Simulation summary

At the LDA level, a two-dimensional structure of Ga3InSe3Te (space group Cm) (number of layers: 1) (remark: doubtful) shows an EA of 4.46 eV.